compound  method  height of In above the clean surface's top atoms [Å]  displacement of In from the lattice site [Å]  distance from In to the nearest N [Å]  Bader charge of In [e]  largest displacement of a host atom [Å]
TiN(100) surface with one Ti atom 4.2 Å below it replaced by In  rev-vdW-DF2  -4.25  0.00  2.17  1.57  0.13